Q: What does r2SCAN+rVV10 give for the reaction MoCl5 → MoCl4* + Cl* (dissociative adsorption) on bare Ru(0001) surface (1.01 nm² surface cell)?
A: The zero-point correction to Ea from the adsorbed state is -0.02 eV, the ΔE_ZPE of the TS with respect to the separated reactants is 0.01 eV and the zero-point energy correction to the adsorption energy before reaction is 0.03 eV.

Q: What does BEEF-vdW on rescaled rev-vdW-DF2 geometries give for the Sn_Si defect in the topmost plane of the Si-terminated (011) surface of IrSi (b < a < c setting) (remark: the same calculation in rev-vdW-DF2 missed its lab check on pure metals)?
A: The substitution energy E_sub (Sn from solid α-Sn, Si to solid Si) is 0.20 eV.

Q: What does harmonic transition-state theory on optB88-vdW//rev-vdW-DF2 give for CH3C(CH)OH* dissociation to CH3C(CH)O* + H* on Si-terminated RhSi(011), a MnP-type structure indexed with b < a < c (remark: the same calculation in rev-vdW-DF2 missed its lab check on barriers)?
A: The log10 of the forward rate constant in s⁻¹ at 200 °C is 7.6, the log10 of the forward rate constant in s⁻¹ at 300 °C is 8.4, the log10 of the forward rate constant in s⁻¹ at 400 °C is 8.9 and the log₁₀(k_−1/s⁻¹), reverse step, per site with θ = 1 for each reacting adsorbate, T = 300 °C is 1.0.

Task: estimate the LAK on r2SCAN geometries result for an H atom (of a hydroxyl; nearest O at 0.980 and 2.07 Å; its O has Zn at 2.14 Å (which has 5 O), In at 2.17 Å (6 O), In at 2.22 Å (6 O)) at interstitial H (charge +1; as a hydroxyl; nearest metals In at 2.6 Å, In at 2.6 Å, Zn at 2.7 Å, Zn at 2.8 Å and Zn at 3.0 Å) in a-InZnO (In:Zn = 2:1) (remark: such values missed their lab check, which had only other elements; a learned potential made the glass; includes a lasting rearrangement of the glass).
Answer: C_Q(²H) 0.250 MHz and EFG tensor asymmetry 0.05

Task: estimate the DFT (r2SCAN) result for an In atom (bonded to 5 O and 1 H; to 6 O without the defect; 2.08 Å from the defect) at an O vacancy holding one H (charge -1; as H on metal; the missing O was bonded to 1 In and 3 Ga; nearest metals Ga at 1.5 Å, Ga at 2.1 Å, Ga at 2.1 Å, In at 2.3 Å and In at 3.5 Å) in a-InGaO (In:Ga = 1:5) (remark: such values missed their lab check, which had only other elements; a learned potential made the glass; metals trap two of the electrons, and in HSE06 such forms are almost never as stable as charge +1).
Answer: ¹¹⁵In quadrupolar coupling constant C_Q 197 MHz and EFG tensor asymmetry 0.64

Task: estimate the scalar-relativistic LDA result for the isolated neutral Ta–W diatomic system (lowest-lying state found, measured from the free-atom dissociation limit) (remark: not checked against measurements; lacks spin-orbit coupling, which matters here).
Answer: interaction energy ΔE_int at 1.1 Å 149.0 eV, interaction energy ΔE_int at 1.2 Å 86.72 eV, interaction energy ΔE_int at 1.3 Å 48.87 eV, interaction energy ΔE_int at 1.4 Å 25.69 eV, interaction energy ΔE_int at 1.5 Å 11.63 eV and interaction energy ΔE_int at 1.6 Å 3.345 eV

Q: What does ωB97M-V/SMD//B3LYP-D4 with no outer waters give for aqueous [Mn(C6H4O2)(H2O)4] (octahedral, sextet, ligand bound by 2 phenolic O; ligand, in any protonation state: catecholate)?
A: The Wiberg bond order from Mn to the ligand's phenolic O is 0.24, the Mn–Ow Wiberg bond index (min) is 0.12 and the max Wiberg BO for Mn–aqua bonds is 0.13.

Q: What does r2SCAN+rVV10 give for HfCl4 adsorbed on a full inhibitor layer of bis(dimethylamino)dimethylsilane (bound by SiMe2(NMe2)2 + H* → SiC4H12N* + C2H7N; 1.8 per nm²) on amorphous Al2O3 film surface with an areal OH density of 7.2/nm² (1.11 nm² supercell) (remark: not checked against measurements; includes a rearrangement of the surface; one patch of a glass that a learned potential made; the slab has a lower form)?
A: The adsorption energy for molecular (undissociated) adsorption, negative if favourable is -1.46 eV.